When the solute element Al at the (111)-oriented free surface of Co (space group Fm3̄m, #225) (unreconstructed stepped (332) slab, type-B close-packed step edge with a triangular microfacet, terraces 11.3 Å across, terrace-adsorbed Al in the fcc hollow position, 7.3 Å of step per adatom) is calculated with r2SCAN+rVV10 on rescaled PBEsol geometries, the magnetic moment of Al is 0.0 μB.